Simulation summary

LDA predicts that ordered Sn1.5Ge0.5C (space group P3m1, trigonal) has an energy of formation of 0.68 eV/atom.
MACE-MPA-0+D3(BJ) (machine-learned potential) predicts that MgCdZn2O4 (space group Amm2, orthorhombic) has an energy of formation of -1.73 eV/atom.